Within transition-state theory on r2SCAN+rVV10, the ligand transfer F* + GaCl3 → Cl* + GaFCl2, which hands Cl to a top Zr atom (originally bonded to 6 F) on (100) surface of β-ZrF₄ (1.54 nm² cell) (remark: this method missed its lab check on barriers; a higher saddle may lie on the way; the products lie above the transition state) is found to have a base-10 logarithm of the forward rate constant in s⁻¹ at 150 °C, with the adsorbed state as the initial state of 6.7, a base-10 logarithm of the forward rate constant in s⁻¹ at 250 °C, with the adsorbed state as the initial state of 7.7 and a base-10 logarithm of the forward rate constant in s⁻¹ at 350 °C, with the adsorbed state as the initial state of 8.4. The band of the symmetric N-H stretch of hydrogen-bonded NH2 bonded to Si (4 modes per cell) at the reacting site before the step N-H* + Hf(NMe2)4 → N-Hf(NMe2)3* + HNMe2 on β-Si3N4(10-10) with 4.5 NH2 and 4.5 NH per nm² (1.3 nm² cell) was studied in r2SCAN+rVV10 (remark: such values missed their lab check in r2SCAN+rVV10; rough for a hydrogen-bonded group), where its Morse-corrected vibrational frequency equals 3256 1/cm. Within RPBE, the clean NiAl(110) surface with an adsorbed W_2 cluster (lowest form found, unreacted with the surface) (remark: the same calculation in r2SCAN+rVV10 missed its lab check) is found to have a per-atom dissociation energy of the supported cluster into isolated adatoms of 0.90 eV, a detachment energy of one atom to an isolated adatom of 1.80 eV, an E_f/atom, referenced to the bulk metal of 3.03 eV and a per-atom atomization energy of the supported cluster, to free atoms and the bare surface of 4.63 eV. Within B3LYP-D4/C-PCM with no outer waters, aqueous [Fe(C5H7O2)(OH)(H2O)2] (distorted trigonal bipyramidal, quintet, ligand bound by 2 carbonyl O; ligand, in any protonation state: acetylacetonate) is found to have a shortest bond length from Fe to the ligand's carbonyl O of 2.022 Å, a longest bond length from Fe to the ligand's carbonyl O of 2.084 Å, a d(Fe–OH) of 1.932 Å, a shortest bond distance between iron and an aqua ligand of 2.169 Å and a largest Fe–O_w bond distance of 2.287 Å. Within HISS, a near-interface N vacancy complexed with 2 H atoms at Al₂O₃/GaN(0001) (1.5 Å into the GaN from interface 1, the Ga face, (0001), of GaN against Al2O3) (remark: one site in one model; the passivant doesn't stay bonded at the defect; the defect moves or rebonds away from this site; includes a wider rearrangement of the stack; its depth differs with its charge; the same calculation in HSE06 missed its lab check) is found to have a (+5/+3) charge transition level above the VBM of GaN of 1.90 eV and a (+3/+1) charge transition level above the VBM of GaN of 2.31 eV. Within rev-vdW-DF2, Al(CH₃CH(CH₂)CH₃)Cl(ads) on RuAl(110) (Al/Ru-terminated) is found to have a nearest-neighbour Al_ads–Ru_surf distance of 2.44 Å, a nearest-neighbour distance from adsorbate Al to surface Al of 2.73 Å, a nearest-neighbour Cl_ads–Ru_surf distance of 2.59 Å, an intra-adsorbate Al–C bond length of 2.01 Å, a carbon–carbon bond length in the adsorbate of 1.53 Å and an intra-adsorbate C–H bond length of 1.15 Å. Within LAK on r2SCAN geometries, an O atom (bonded to 1 In, 1 Ga and 1 Zn; 2.78 Å from the defect) at an O vacancy holding one H (charge -1; as H on metal; the missing O was bonded to 1 In, 1 Ga and 2 Zn; nearest metals Ga at 1.5 Å, Zn at 1.9 Å, In at 2.0 Å, Zn at 2.7 Å and Zn at 2.8 Å) in In-Ga-Zn oxide (amorphous, 5:1:6 metal atomic ratio) (remark: such values missed their lab check; a learned potential made the glass; it may ionize in a larger cell; metals trap two of the electrons, and in HSE06 such forms are almost never as stable as charge +1) is found to have an oxygen-17 quadrupolar coupling C_Q of 3.67 MHz. Within HISS, O vacancy decorated with 2 H atoms near the amorphous ZrO₂/amorphous SiO₂ interface (0.3 Å into the amorphous ZrO2 from interface 1) (remark: one site in one model; a metastable level in HSE06; the passivant doesn't stay bonded at the defect; the defect moves or rebonds away from this site; the same calculation in HSE06 missed its lab check) is found to have a Fermi level above the amorphous ZrO₂ VBM at which charge states +3 and +2 have equal formation energy of 2.02 eV. Co substituting for Al (Co_Al) in α-AlF₃ (in the growth that favours it most, with chemical potentials relative to the elements of -3.11 eV for Co and -9.88 eV for Al) was studied in r2SCAN with HSE06 band edges (remark: not checked against measurements), where its formation energy at the VBM for charge state +1 equals -1.45 eV, its formation energy at the VBM for charge state 0 equals 0.40 eV, its formation energy at the VBM for charge state -1 equals 5.56 eV and its midgap formation energy equals 0.30 eV. a supported Sb cluster (6 atoms) on clean TiO₂(110) in the rutile structure (lowest flat-lying form) was studied in r2SCAN+rVV10 (remark: depends on the slab's thickness), where its shortest Sb-Sb bond length in the cluster equals 2.72 Å, its nearest-neighbour distance to surface O equals 2.07 Å, its Bader net charge on the supported cluster (positive = electron-deficient) equals 1.03 e, its net Hirshfeld spin moment of the cluster equals 0.0 Bohr magnetons and its metal–support adhesion energy of the whole cluster, with the free cluster held in its adsorbed shape (positive if bound) equals 3.44 eV. Within r2SCAN on HSE06 geometries, the Li–Ca complex (Li_Al–Ca_Al) in 2H-AlN (charge -2, spin 1/2, about Cs symmetry, nucleus: N with 2 Al at 1.83 Å, 1 Li at 2.07 Å and 1 Ca at 2.16 Å, with the most spin) (remark: in a test radical the isotropic part was over 25% off the all-electron value) is found to have an a_iso(¹⁴N) of 44.4 MHz and a ¹⁴N anisotropic hyperfine constant b (A∥ = a + 2b) of 35.1 MHz. a tungsten vacancy near the interface of amorphous HfO₂ on monolayer WSe₂ (3.2 Å into the monolayer WSe2 from interface 1, at a site bonded to 6 Se, Fermi level at the VBM of monolayer WSe2, against bcc W) was studied in HSE06+D3(BJ) (remark: one site in one model; the carrier is trapped on other atoms nearby; not converged with the cell's size; a broken-symmetry spin state; a hybrid's energy for a metal is a doubtful reference; not checked against measurements), where its E^f (q = -4) equals 9.09 eV. Within r2SCAN-D4//ωB97X-D3(BJ), the gas-phase protonolysis Al(CH₃CH(CH₃)O)(CH₃)₂ + PH₃ → Al(CH₃CH(CH₃)O)(CH₃)(PH₂) + CH₄ is found to have a ΔH_rxn at 298 K of -52.0 kJ mol⁻¹. Within r2SCAN, Be at an interstitial site (Beᵢ) in nickel silicide Ni₃Si (space group Pm3̄m, No. 221) is found to have a partial charge on beryllium from Bader analysis of 1.48 e, a Be site moment, m(Be) of 0 Bohr magnetons, a trace of the relaxation volume tensor of 12.5 Å^3, a nearest Be–Ni separation of 1.91 Å and a nearest Be–Si separation of 2.13 Å. The Pt–Ga complex (Pt_Si–Ga_Si) in c-Si (charge 0, spin 1/2, about Cs symmetry) was studied in HSE06, where its total gallium spin population equals 0.02 electrons, its total platinum spin population equals 0.21 electrons and its total silicon spin population equals 0.77 electrons. P bound to the Co vacancy in Co-Al compound CoAl (space group Pm3̄m, No. 221) (P next to 8 Al and 6 Co) was studied in r2SCAN (remark: run without spin, though r2SCAN would give the crystal moments; rough, from a coarse k-mesh), where its trace of the relaxation volume tensor equals 5.6 Å^3.